We ran rVV10 on SiF4 (space group C2/c, no. 15) (cell parameters taken from GeF4) (remark: doubtful) and found that its directional harmonic mean hole mass ⟨1/m_h*⟩⁻¹ is 7.136 m_e.